| crystal | symmetry | case | theory | remark | result |
|---|---|---|---|---|---|
| α-alumina | R-3c | Ge–vacancy defect pair (Ge_Al–V_Al), in its lowest form at each charge | r²SCAN | the spin is unsure; not checked against measurements | relaxation volume in charge state 0 3.3 Å3 |
| yttrium- and hydrogen-doped tetragonal Hf0.5Zr0.5O2 (space group P42/nmc) with Y on 3.12% of the cation sites and H on 1.56% of the anion sites | - | stress-free, one quasi-random Zr16Hf15YO63H cell | HSE06 on r2SCAN+rVV10 geometries | not checked against measurements | highest occupied level relative to that of the polar Pca2_1 phase, aligned at the anions 0.05 eV; conduction band minimum relative to that of the polar Pca21 phase (aligned at the anions) 0.09 eV |
| GaSb (F-43m) with Ge on 3.12% of the Sb sites (5.5×10²⁰ cm⁻³) | - | periodic array of neutral dopants, at the undoped r2SCAN+rVV10 lattice, no spin-orbit coupling | LAK on r2SCAN geometries | not checked against measurements | EV − EF (undoped host with the same number of holes in jellium) 0.254 eV |
| aqueous cleavage of the Si-C bond of Si(OH)F2-CH2SiH3 (a cluster model of SiC or SiCO) by water (helped by ethylenediamine) | - | 3 further explicit waters, etchant at 1 mol/L, an alternative to the lowest path found, associative path | ωB97M-V/C-PCM//B3LYP-D4 | this method missed its lab check | ΔG‡(25 °C, largest rise from reactants or any earlier minimum) 141.0 kJ/mol |
| baddeleyite-type hafnium oxide | - | Si–Si defect pair (Si_Hf–Si_Hf), net spin 0 μB at charge 0 and 1 μB at charge -1 | DD-r2SCAN | one charge is never the lowest (negative U); one vibration describes it poorly; from an extrapolated curve; such barriers missed their lab check, and real ones can be far lower | ΔEb for electron capture, q = 0 (classical, from potential energy curves along the configuration coordinate) 0.42 eV; Marcus barrier height for electron trapping at the defect with charge 0 0.18 eV |
| the gas-phase protolysis WCl5I + HI → WCl4I2 + HCl | - | - | ωB97M-V//ωB97X-D3(BJ) | this method missed its lab check on activation energies | 298 K activation enthalpy for the singlet channel measured from the separated-reactant asymptote 110.5 kJ/mol |
| bare (111)-oriented iridium surface | - | N atom (bonded to 2 C and Hf; one of 2 alike) of intact adsorbed Hf(NEtMe)4, coverage 0.63 per nm² | RPBE ΔSCF on r2SCAN+rVV10 geometries | its lab check passed, but had no case like this | N 1s core-level binding energy relative to EF (calibrated against one experimental peak) 397.29 eV |
| monoclinic ZrO2 | P21/c | Ge on Zr's site next to Hf on Zr's site, charge -2 | r²SCAN | - | Bader partial charge q on one oxygen atom lying 3.5 Å from the defect center -1.33 e; Bader partial charge q on one zirconium atom lying 3.7 Å from the defect center 2.65 e; Bader partial charge q on one oxygen atom lying 3.7 Å from the defect center -1.37 e; Bader partial charge q on one oxygen atom lying 3.8 Å from the defect center -1.31 e; Bader partial charge q on one zirconium atom lying 4.2 Å from the defect center 2.67 e; Bader partial charge q on one oxygen atom lying 4.2 Å from the defect center -1.32 e |
| SiH3SiH2SiH2 adsorbed on the silicon-terminated (112) face of tetragonal WSi2 already covered with 8.0 chlorine atoms per square nanometer | - | 1.24 nm² cell | rev-vdW-DF2 | the surface itself rearranges; the layer rearranges into a lower form than its reference; the layer has a lower arrangement that the search missed; may include a further rebuilding of the surface | net atoms-in-molecules (AIM) charge of the adsorbate 0.26 e; work function shift upon adsorption -0.08 eV; harmonic ν_max of the adsorbate 2177 cm⁻¹ |
| ZnInGaO4 | R3m | interstitial Li, ordered model, charge +1, no free-carrier scattering, 1e20 defects/cm³ | PBEsol (partly with r2SCAN force constants) + T-matrix and Boltzmann transport | the same calculation in r2SCAN missed its lab check on dopants that give free carriers; the defect's scattering is probably a little low; the real, disordered material conducts heat much less well | average rate of phonon scattering by defects at 0.5 THz 0.016 ns⁻¹; average rate of phonon scattering by defects at 1 THz 0.26 ns⁻¹; average rate of phonon scattering by defects at 1.5 THz 1.7 ns⁻¹ |
| Mo(110) with no preadsorbed species | - | band of the symmetric Mo-O stretch of OH bonded to three Mo (one mode per cell) at the reacting site after the step H2O → OH* + H* (H2O dissociates at a bond to H), 1.1 nm² cell | PBEsol | such values missed their lab check in r2SCAN+rVV10; the product may have lower forms | harmonic vibrational frequency 454 cm⁻¹ |
| HfSiO4 | I41/amd | Fe on Hf's site, charge +1, spin 7/2, about C1 symmetry, nucleus: O with 1 Si at 1.61 Å and 1 Hf at 2.20 Å, 2.43 Å from the atom with the most spin | HSE06 | - | ¹⁷O Fermi contact term -12.0 MHz; ¹⁷O anisotropic hfi parameter (A∥ − a)/2 -7.40 MHz; oxygen-17 quadrupole coupling constant (QCC) 4.91 MHz; η 0.70; N↑ − N↓ in the atom's Voronoi cell 0.373 electrons; s contribution to the site's PAW-sphere spin magnetisation 0.013 electrons |
| trinickel silicide (Ni3Si) | Pm-3m | brittle cleavage parallel to the (111) crystallographic plane, L12 structure, cut between atomic planes 2.00 Å apart, with Ni and Si outermost on both sides | PBEsol on rescaled r2SCAN geometries | not checked against measurements; may be of another magnetic state | relaxed W_sep (1×1 cell, total for the two surfaces) 4.57 J m-2; rigid decohesion energy (sum over both surfaces, no relaxation) 4.59 J m-2; critical stress σc for rigid cleavage, estimated at the r²SCAN peak-stress opening 34.1 GPa |
| Si(100)-(2×1), with one H on each dimer atom | - | C atom (in C9H17N2Zr; bonded to H, 2 C and Zr; one of 5 alike) of the adsorbed product of the step Si-H* + ZrCp(NMe2)3 → Si-Zr(C5H5)(NMe2)2* + HNMe2, coverage 0.85 per nm² | r2SCAN on r2SCAN+rVV10 geometries | the product may have lower forms | C Bader charge (ground state) -0.17 e; q_Bader(C) with the core hole (hole charge included) -1.30 e; increase in the adsorbate's Bader electron population with the core hole (an overestimate of the charge transfer) 0.19; range (max − min) of C 1s shifts over like atoms in the initial-state approximation 0.15 eV |
| zinc-blende silicon carbide | - | substitutional W on the Si site, 3C polytype, charge +1, spin 1/2, about D2d symmetry, nucleus: Si with 4 C at 1.88 to 1.89 Å, 6.18 Å from the atom with the most spin, mean of 8 alike | HSE06 | - | N↑ − N↓ in the atom's Voronoi cell 0.001 electrons |
| clean TiN(100) after replacing N with 2 O at 5.6 nm⁻² | - | recoil ejection of TiO from the surface, kick along the outward normal to the group TiO as a whole with ligands that it shared with its neighbours, which has 1 Ti-N, 3 Ti-O and 1 O-Ti bonds to the surface and whose Ti is outermost, 0.71 nm² cell at 0 K, one trajectory after a recoil of 13.4 eV | r2SCAN molecular dynamics | - | sum of the sphere-projected local magnetic moments on the TiO at 8.54 fs 0.00 Bohr magnetons; sum of the sphere-projected local magnetic moments on the TiO at 18.08 fs 0.58 Bohr magnetons; sum of the sphere-projected local magnetic moments on the TiO at 28.88 fs 0.77 Bohr magnetons; sum of the sphere-projected local magnetic moments on the TiO at 39.78 fs 0.92 Bohr magnetons; sum of the sphere-projected local magnetic moments on the TiO at 53.32 fs 0.90 Bohr magnetons; sum of the sphere-projected local magnetic moments on the TiO at 69.94 fs 1.01 Bohr magnetons |
| aqueous species SiO(C6H5O)(OH)2⁻ | - | tetrahedral, singlet, ligand bound by 1 phenolic O; ligand, in any protonation state: phenolate | ωB97M-V/SMD//B3LYP-D4 with no outer waters | - | Si partial atomic charge (IAO) 1.86 e; intrinsic atomic orbital charge on the phenolate ligand -0.58 e; average IAO charge per hydroxide ligand -0.53 e; IAO charge q(O) of the oxo group -1.23 e; max q_IAO(H) 0.412 e |
| germanium (Ge) | - | Ga-vacancy complex (Ga_Ge–V_Ge), at the measured lattice, charge -2, spin 1/2, about Cs symmetry, nucleus: Ge with 4 Ge at 2.45 to 2.52 Å, 2.52 Å from the atom with the most spin, mean of 2 alike | PBEsol on HSE06 geometries | probably depends on the cell's size; sensitive to the k-mesh; rough, as it's sensitive to the k-mesh; the isotropic part lacks core polarization | a_iso(⁷³Ge) -14.8 MHz; uniaxial part (A∥ − A_iso)/2 of the Ge-73 hyperfine tensor -2.53 MHz |
| amorphous In-Ga oxide (In:Ga = 1:2) | - | O atom (bonded to 2 In and 2 Ga; 3.25 Å from the defect) at an O vacancy (charge 0; the missing O was bonded to 1 In and 2 Ga; nearest metals In at 1.7 Å, Ga at 1.8 Å, Ga at 2.8 Å, Ga at 3.1 Å and In at 3.3 Å) | LAK on r2SCAN geometries | such values missed their lab check; a learned potential made the glass; includes a lasting rearrangement of the glass | C_Q(¹⁷O) -2.75 MHz |
| HCHO* → CH2* + O* on Ru(0001) precovered with 5.9 C2H5/nm² | - | 1.02 nm² cell | harmonic transition-state theory on RPBE//rev-vdW-DF2 | the reactant is unbound in this method, so this means little | lg(k_fwd/s⁻¹) at 200 °C 3.6; lg(k_fwd/s⁻¹) at 300 °C 5.3; lg(k_fwd/s⁻¹) at 400 °C 6.5 |
| Ta2AlC | P63/mmc | vacancy-mediated Na diffusion, on Al's site, paired with a vacancy of Al | r²SCAN | not checked against measurements; activation energies built on it missed their lab check | migration barrier within the (001) plane 0.88 eV; highest saddle-point energy for solute jumps, relative to the most stable solute–vacancy pair 0.76 eV |
| hexagonal La2O3 | P-3m1 | Co on La's site, charge 0, spin 2, about Cs symmetry, nucleus: La with 7 O at 2.33 to 2.76 Å, 3.34 Å from the atom with the most spin, mean of 2 alike | DD-PBE0 on HSE06 geometries | - | N↑ − N↓ in the atom's Voronoi cell 0.000 electrons |
| a free-standing (001) film of 2 cation layers cut from antipolar orthorhombic (Pbca) Hf0.5Zr0.5O2 | - | indexed on a 10.0 × 5.2 × 5.1 Å cell, Hf and Zr in alternate planes, bare | r2SCAN+rVV10 | not checked against measurements; the film left that phase as it relaxed, and what it became depends on the search | surface excess energy per unit area relative to the parent crystal, averaged over both sides 1.539 J m-2; E − E(bulk monoclinic P21/c) 1282.9 meV per cation; unsigned vacuum potential jump ΔV_vac between opposite faces 0.00 eV |
| one F atom replacing one O atom in amorphous In-Zn oxide (In:Zn atomic ratio 1:1) | - | at an O site originally bonded to Zn at 1.92 Å, Zn at 1.96 Å, Zn at 2.04 Å, In at 2.21 Å | r²SCAN | a learned potential made the glass; not checked against measurements; one site in one model; includes a lasting rearrangement of the glass | Fermi level, counted upwards from the conduction band minimum, at which the ion takes two electrons and parts into a neutral O vacancy and a distant ion (charge +1) 1.06 eV |